DFT results

Sr2ZnSi2O7 (P-421m); r2SCAN meta-GGA; largest longitudinal component of the piezoelectric stress tensor in any direction: 0.01 C m⁻²; effective d_33 along the optimum direction: 0.2 pC/N; highest shear-mode piezoelectric charge coefficient: 1.7 pC/N; hydrostatic charge coefficient d_h (absolute value): 0.0 pC/N; largest longitudinal open-circuit electric field per unit uniaxial stress: 3.0 mV m/N; maximum k_t²: 0.0 %
Mg4Te3Se (P-4m2); r2SCAN+rVV10 and r2SCAN; largest longitudinal component of the piezoelectric stress tensor in any direction: 0.20 C m⁻²; effective d_33 along the optimum direction: 5.1 pC/N; highest shear-mode piezoelectric charge coefficient: 9.1 pC/N; hydrostatic charge coefficient d_h (absolute value): 0.0 pC/N; largest longitudinal open-circuit electric field per unit uniaxial stress: 78.1 mV m/N; maximum k_t²: 0.9 %
bismuth zinc oxyborate (Bi2ZnB2O7) (No. 32); r2SCAN meta-GGA; largest longitudinal component of the piezoelectric stress tensor in any direction: 0.63 C m⁻²; effective d_33 along the optimum direction: 4.6 pC/N; highest shear-mode piezoelectric charge coefficient: 7.3 pC/N; hydrostatic charge coefficient d_h (absolute value): 3.9 pC/N; largest longitudinal open-circuit electric field per unit uniaxial stress: 32.6 mV m/N; maximum k_t²: 1.6 %
Ti3TeO8 (No. 1); r2SCAN meta-GGA; largest longitudinal component of the piezoelectric stress tensor in any direction: 0.37 C m⁻²; effective d_33 along the optimum direction: 15.6 pC/N; highest shear-mode piezoelectric charge coefficient: 15.2 pC/N; hydrostatic charge coefficient d_h (absolute value): 28.3 pC/N; largest longitudinal open-circuit electric field per unit uniaxial stress: 260 mV m/N; maximum k_t²: 6.6 %
Nb2RuPtSn2 (I-42d); r2SCAN meta-GGA; largest longitudinal component of the piezoelectric stress tensor in any direction: 1.24 C m⁻²; effective d_33 along the optimum direction: 8.5 pC/N; highest shear-mode piezoelectric charge coefficient: 16.3 pC/N; hydrostatic charge coefficient d_h (absolute value): 0.0 pC/N; largest longitudinal open-circuit electric field per unit uniaxial stress: 27.8 mV m/N; maximum k_t²: 1.9 %
Ca2ZnO3 (No. 36); r2SCAN meta-GGA; largest longitudinal component of the piezoelectric stress tensor in any direction: 1.68 C m⁻²; effective d_33 along the optimum direction: 17.9 pC/N; highest shear-mode piezoelectric charge coefficient: 21.1 pC/N; hydrostatic charge coefficient d_h (absolute value): 6.9 pC/N; largest longitudinal open-circuit electric field per unit uniaxial stress: 115 mV m/N; maximum k_t²: 14.7 %
beta-BBO (BBO); r2SCAN meta-GGA; largest longitudinal component of the piezoelectric stress tensor in any direction: 0.12 C m⁻²; hydrostatic charge coefficient d_h (absolute value): 1.1 pC/N; maximum k_t²: 0.4 %
CrSnSbO6 (P42nm); r2SCAN+U and HSE06; largest longitudinal component of the piezoelectric stress tensor in any direction: 0.04 C m⁻²; effective d_33 along the optimum direction: 0.2 pC/N; highest shear-mode piezoelectric charge coefficient: 0.3 pC/N; hydrostatic charge coefficient d_h (absolute value): 0.1 pC/N; largest longitudinal open-circuit electric field per unit uniaxial stress: 2.1 mV m/N; maximum k_t²: 0.0 %
Cu6TaVSe8 (P-4m2); r2SCAN meta-GGA; largest longitudinal component of the piezoelectric stress tensor in any direction: 0.14 C m⁻²; effective d_33 along the optimum direction: 3.4 pC/N; highest shear-mode piezoelectric charge coefficient: 6.0 pC/N; hydrostatic charge coefficient d_h (absolute value): 0.0 pC/N; largest longitudinal open-circuit electric field per unit uniaxial stress: 51.3 mV m/N; maximum k_t²: 0.4 %
CdZn4Te5 (No. 156); r2SCAN+rVV10 and r2SCAN; largest longitudinal component of the piezoelectric stress tensor in any direction: 0.07 C m⁻²; effective d_33 along the optimum direction: 1.5 pC/N; highest shear-mode piezoelectric charge coefficient: 2.9 pC/N; hydrostatic charge coefficient d_h (absolute value): 0.8 pC/N; largest longitudinal open-circuit electric field per unit uniaxial stress: 17.4 mV m/N; maximum k_t²: 0.1 %
FeTiTaO6 (No. 102); r2SCAN+U and HSE06; largest longitudinal component of the piezoelectric stress tensor in any direction: 0.48 C m⁻²; effective d_33 along the optimum direction: 1.7 pC/N; highest shear-mode piezoelectric charge coefficient: 3.8 pC/N; hydrostatic charge coefficient d_h (absolute value): 1.3 pC/N; largest longitudinal open-circuit electric field per unit uniaxial stress: 3.4 mV m/N; maximum k_t²: 0.1 %
NiSnO3 (R3c); r2SCAN+U and HSE06; largest longitudinal component of the piezoelectric stress tensor in any direction: 0.53 C m⁻²; effective d_33 along the optimum direction: 2.5 pC/N; highest shear-mode piezoelectric charge coefficient: 3.3 pC/N; hydrostatic charge coefficient d_h (absolute value): 1.2 pC/N; largest longitudinal open-circuit electric field per unit uniaxial stress: 24.3 mV m/N; maximum k_t²: 1.0 %
YBiMg2O6 (No. 146); r2SCAN meta-GGA; largest longitudinal component of the piezoelectric stress tensor in any direction: 1.26 C m⁻²; effective d_33 along the optimum direction: 6.2 pC/N; highest shear-mode piezoelectric charge coefficient: 5.9 pC/N; hydrostatic charge coefficient d_h (absolute value): 7.0 pC/N; largest longitudinal open-circuit electric field per unit uniaxial stress: 47.4 mV m/N; maximum k_t²: 6.2 %
InAl3Te4 (No. 186); r2SCAN+rVV10 and r2SCAN; largest longitudinal component of the piezoelectric stress tensor in any direction: 0.09 C m⁻²; effective d_33 along the optimum direction: 3.3 pC/N; highest shear-mode piezoelectric charge coefficient: 3.0 pC/N; hydrostatic charge coefficient d_h (absolute value): 3.1 pC/N; largest longitudinal open-circuit electric field per unit uniaxial stress: 56.3 mV m/N; maximum k_t²: 0.5 %
CAS2 (CaAl2Si2O8) (No. 4); r2SCAN meta-GGA; largest longitudinal component of the piezoelectric stress tensor in any direction: 0.24 C m⁻²; effective d_33 along the optimum direction: 3.3 pC/N; highest shear-mode piezoelectric charge coefficient: 6.2 pC/N; hydrostatic charge coefficient d_h (absolute value): 0.8 pC/N; largest longitudinal open-circuit electric field per unit uniaxial stress: 52.4 mV m/N; maximum k_t²: 0.6 %
RbAs (No. 19); r2SCAN+rVV10 and r2SCAN; largest longitudinal component of the piezoelectric stress tensor in any direction: 0.10 C m⁻²; effective d_33 along the optimum direction: 3.2 pC/N; highest shear-mode piezoelectric charge coefficient: 16.7 pC/N; hydrostatic charge coefficient d_h (absolute value): 0.0 pC/N; largest longitudinal open-circuit electric field per unit uniaxial stress: 36.2 mV m/N; maximum k_t²: 0.4 %
Ta2FePtSn2 (No. 122); r2SCAN meta-GGA; largest longitudinal component of the piezoelectric stress tensor in any direction: 1.47 C m⁻²; effective d_33 along the optimum direction: 9.3 pC/N; highest shear-mode piezoelectric charge coefficient: 20.2 pC/N; hydrostatic charge coefficient d_h (absolute value): 0.0 pC/N; largest longitudinal open-circuit electric field per unit uniaxial stress: 31.6 mV m/N; maximum k_t²: 2.7 %
NiInGaF6 (No. 149); r2SCAN+U and HSE06; largest longitudinal component of the piezoelectric stress tensor in any direction: 0.00 C m⁻²; effective d_33 along the optimum direction: 0.2 pC/N; highest shear-mode piezoelectric charge coefficient: 3.2 pC/N; hydrostatic charge coefficient d_h (absolute value): 0.0 pC/N; largest longitudinal open-circuit electric field per unit uniaxial stress: 2.5 mV m/N; maximum k_t²: 0.0 %
NiTa2O6 (P321); r2SCAN+U and HSE06; largest longitudinal component of the piezoelectric stress tensor in any direction: 0.06 C m⁻²; effective d_33 along the optimum direction: 0.3 pC/N; highest shear-mode piezoelectric charge coefficient: 6.0 pC/N; hydrostatic charge coefficient d_h (absolute value): 0.0 pC/N; largest longitudinal open-circuit electric field per unit uniaxial stress: 1.5 mV m/N; maximum k_t²: 0.0 %
AlCr2VO6 (No. 146); r2SCAN+U and HSE06; largest longitudinal component of the piezoelectric stress tensor in any direction: 0.32 C m⁻²; effective d_33 along the optimum direction: 1.1 pC/N; highest shear-mode piezoelectric charge coefficient: 2.2 pC/N; hydrostatic charge coefficient d_h (absolute value): 1.5 pC/N; largest longitudinal open-circuit electric field per unit uniaxial stress: 10.6 mV m/N; maximum k_t²: 0.2 %
chalcopyrite silver aluminum telluride; r2SCAN+rVV10 and r2SCAN; largest longitudinal component of the piezoelectric stress tensor in any direction: 0.10 C m⁻²; effective d_33 along the optimum direction: 2.2 pC/N; highest shear-mode piezoelectric charge coefficient: 5.6 pC/N; hydrostatic charge coefficient d_h (absolute value): 0.0 pC/N; largest longitudinal open-circuit electric field per unit uniaxial stress: 26.2 mV m/N; maximum k_t²: 0.2 %
TiAuIn (No. 216); r2SCAN meta-GGA; largest longitudinal component of the piezoelectric stress tensor in any direction: 0.13 C m⁻²; effective d_33 along the optimum direction: 1.1 pC/N; highest shear-mode piezoelectric charge coefficient: 2.0 pC/N; hydrostatic charge coefficient d_h (absolute value): 0.0 pC/N; largest longitudinal open-circuit electric field per unit uniaxial stress: 4.4 mV m/N; maximum k_t²: 0.0 %
hilgardite-1A (Ca2B5O9Cl·H2O) (No. 1); r2SCAN meta-GGA; largest longitudinal component of the piezoelectric stress tensor in any direction: 0.86 C m⁻²; effective d_33 along the optimum direction: 7.8 pC/N; highest shear-mode piezoelectric charge coefficient: 11.1 pC/N; hydrostatic charge coefficient d_h (absolute value): 4.1 pC/N; largest longitudinal open-circuit electric field per unit uniaxial stress: 113 mV m/N; maximum k_t²: 7.6 %
Bi3CoO7 (Ama2); r2SCAN+U; largest longitudinal component of the piezoelectric stress tensor in any direction: 0.61 C m⁻²; effective d_33 along the optimum direction: 5.3 pC/N; highest shear-mode piezoelectric charge coefficient: 13.4 pC/N; hydrostatic charge coefficient d_h (absolute value): 3.2 pC/N; largest longitudinal open-circuit electric field per unit uniaxial stress: 22.6 mV m/N; maximum k_t²: 1.1 %